According to PET-OMat-S+D3(BJ) (machine-learned potential), CaAgSeCl [R-3m] (remark: without LO-TO splitting) has a top optical phonon of 252 cm⁻¹.
According to hybrid DFT (HSE06), SnKH [Ama2, orthorhombic] (remark: without LO-TO splitting) has a top optical phonon of 1536 cm⁻¹.